Computed values

Ti2Pd2AlSb [#122], Ag_Pd defect, 1 in 8 | r2SCAN | lattice parameter a: 6.095 angstrom | cell length c: 12.19 angstrom | average distance from the dopant site to its 8 nearest neighbors: 2.684 angstrom | volumetric strain based on volume per atom: 0.933 %
Ba3Hf2ZrO9 [#164] | r2SCAN | lattice parameter a: 5.920 angstrom | cell length c: 7.251 angstrom